DFT results

Calculations on the (110) surface of CdBeTe2 (I-42d) with r2SCAN yield an E$_{surf}$ of 0.3 J m⁻².
With r2SCAN, we obtain for tetragonal AgHg$_{2}$AlSe$_{4}$(1 0 3) surface (I-4) an E$_{surf}$ of 0.3 J m⁻².
Calculations on orthorhombic Ba$_{2}$Ga$_{3}$Sn(1 1 1) surface (Fmmm) with r2SCAN yield an E$_{surf}$ of 0.6 J m⁻².
Calculations on antiperovskite Mn$_{3}$CuN(2 1 0) surface with r2SCAN yield an E$_{surf}$ of 1.8 J m⁻².
Calculations on the (100) surface of LaIr2Ge2 (P4/nmm) with r2SCAN yield an E$_{surf}$ of 1.3 J m⁻².
With r2SCAN, we obtain for the (100) surface of Y3In2Ga3O12 (Ia-3d) (remark: may be polar) an E$_{surf}$ of 2.0 J m⁻².
With r2SCAN, we obtain for orthorhombic CdInAsS(1 2 0) surface (Pca2$_{1}$) an E$_{surf}$ of 0.5 J m⁻².
With r2SCAN, we obtain for the (112) face of NdPd2O4 (I41/a) an E$_{surf}$ of 1.6 J m⁻².
With r2SCAN, we obtain for hexagonal Ba$_{4}$Zn$_{3}$Ga$_{5}$(10-13) surface (P-6m2) an E$_{surf}$ of 0.7 J m⁻².
With r2SCAN, we obtain for orthorhombic Ca$_{3}$ZnO(0 1 0) surface (Imma) an E$_{surf}$ of 0.6 J m⁻².
With r2SCAN, we obtain for orthorhombic Sc$_{3}$Se$_{4}$(2 0 1) surface (Cmmm) an E$_{surf}$ of 0.5 J m⁻².
With r2SCAN, we obtain for trigonal NaCaNdF$_{6}$(11-21) surface (P3) an E$_{surf}$ of 0.8 J m⁻².
With r2SCAN, we obtain for hexagonal CaAuP(11-24) surface (P6$_{3}$/mmc) an E$_{surf}$ of 0.8 J m⁻².
Calculations on monoclinic Sr$_{2}$Ga(1 0 0) surface (C2/m) with r2SCAN+rVV10 yield an E$_{surf}$ of 0.4 J m⁻².
With r2SCAN+rVV10, we obtain for trigonal ordered CdTe$_{0.8}$S$_{0.2}$(21-30) surface (P3m1) an E$_{surf}$ of 0.3 J m⁻².
Calculations on the (101) surface of La2GeAs (Cmcm) with r2SCAN yield an E$_{surf}$ of 0.7 J m⁻².
Calculations on orthorhombic Mg$_{2}$Pd$_{3}$Au(1 5 1) surface (Cmmm) with r2SCAN yield an E$_{surf}$ of 1.4 J m⁻².
Calculations on the (001) surface of Hf2ZrIrN (Cmcm) with r2SCAN yield an E$_{surf}$ of 2.4 J m⁻².
Calculations on hexagonal YGa$_{3}$(10-11) surface (P6$_{3}$/mmc) with r2SCAN (remark: perhaps lowered by a distortion) yield an E$_{surf}$ of 1.1 J m⁻².
With r2SCAN, we obtain for tetragonal Co$_{2}$B(3 2 1) surface (I4/mcm) an E$_{surf}$ of 2.8 J m⁻².
With r2SCAN, we obtain for tetragonal MnAu$_{2}$GeS$_{4}$(1 2 3) surface (I-4) (remark: perhaps lowered by a distortion) an E$_{surf}$ of 0.2 J m⁻².
Calculations on orthorhombic BaAg$_{2}$Te$_{2}$(2 1 0) surface (Pnma) with r2SCAN yield an E$_{surf}$ of 0.4 J m⁻².
Calculations on the (40-1) surface of Ba2Cu2S3 (C2/m) with r2SCAN yield an E$_{surf}$ of 0.3 J m⁻².
With r2SCAN+rVV10, we obtain for monoclinic Cu$_{2}$Te$_{3}$(1 1 1) surface (C2/m) an E$_{surf}$ of 0.4 J m⁻².
With r2SCAN, we obtain for cubic ordered ScIn$_{0.5}$Al$_{0.5}$(1 1 0) surface (Fm-3m) an E$_{surf}$ of 1.2 J m⁻².
Calculations on monoclinic CoPd$_{3}$Bi$_{8}$(1 0 -2) surface (P2/m) (spin-restricted) with r2SCAN+rVV10 yield an E$_{surf}$ of 0.9 J m⁻².
With r2SCAN+rVV10, we obtain for the (102) face of Cu2MgSiTe4 (I-42m) an E$_{surf}$ of 0.5 J m⁻².
Calculations on cubic HoTl(3 2 1) surface (Pm-3m) with r2SCAN yield an E$_{surf}$ of 0.9 J m⁻².
Calculations on triclinic KAsO$_{3}$(1 0 2) surface (P-1) with r2SCAN yield an E$_{surf}$ of 0.2 J m⁻².
With r2SCAN, we obtain for the (110) surface of Tl2CdSnTe4 (I-42m) an E$_{surf}$ of 0.2 J m⁻².
Calculations on monoclinic In$_{3}$AsS$_{3}$(1 1 0) surface (Cm) with r2SCAN+rVV10 yield an E$_{surf}$ of 0.6 J m⁻².
With r2SCAN+rVV10, we obtain for the (130) surface of Y3CBi (Cmmm) an E$_{surf}$ of 1.1 J m⁻².